We ran DFT (r2SCAN) on TiTaNbO4N2 (P-1) and found that its shear modulus is 122 GPa and its Young's modulus is 316 GPa.